Calculated properties

BaAuBi (P63/mmc, No. 194) / HSE06 / computed band gap E_g 0.0 eV
MgCu2SiS2Se2 (C2) / MS0 / heat of formation -0.6 eV atom⁻¹
MgHgZnSe3 (Imm2, No. 44), on the lattice of MgHgZnS3 / DD-r2SCANH / computed band gap E_g 2.3 eV
Lu4Pd5In (P4/mmm), on the lattice of Sc4Pd5In / SevenNet-l3i5 (machine-learned potential) / incompressibility 153 GPa
ordered BaSi0.25Ge0.75N2 (P-4, No. 81) / r2SCAN / m_e* 0.97 mₑ
MgPtF6 (P-31c, No. 163) / SevenNet-0 (machine-learned potential) / lowest optical-branch frequency at the BZ center (negative for an imaginary mode) 70.83 cm^-1
Ta4OsFe3 (P4/mmm, No. 123) / PBEsol / incompressibility 252 GPa
WZr2Se3Te3 (Cm, No. 8), at 4 GPa / r2SCAN+rVV10 / incompressibility 60 GPa
WAl4 (I4/m, No. 87) / r2SCAN (remark: doubtful: the cell is unstable against strain in DFT) / elastic constant C11 145.9 GPa / elastic constant C12 181.0 GPa / elastic constant C13 98.69 GPa / elastic constant C33 222.6 GPa / elastic constant C44 60.84 GPa
ordered In0.5Ga0.5S0.25Se0.75 (Pm, No. 6), -1.2% biaxial strain in the (001) plane / r2SCAN+D3(BJ) / m_e* 0.19 mₑ
NpSbS (P4/nmm) / PET-OMat-S (machine-learned potential) (remark: without LO-TO splitting) / highest-frequency Γ mode without LO–TO splitting 260 cm^-1
YLu3Cu4C4 (Cmmm, No. 65) / SevenNet-l3i5 (machine-learned potential) / modulus of rigidity (Hill average) 49.97 GPa / Young's modulus (Voigt–Reuss–Hill average) 133.0 GPa / frequency of the highest optical mode at Γ in the computed cell 838.1 cm^-1 / relative energy E_rel (reference: I-42m ordering) 1.050 meV/atom / polycrystalline Poisson's ratio ν (Hill average) 0.331 / v_L (polycrystal) 4.914 km/s